DFT results

GGA-PBEsol predicts that a (010)-oriented surface of fergusonite cerium niobate (16.8 Å slab) has a surface energy γ of 1.24 J/m2.